Computed values

compound  space group  theory  ΔEf [eV per atom]
MnH3AsO6  #173  r2SCAN meta-GGA  -1.35
In2PdLi  #225  r2SCAN meta-GGA  -0.52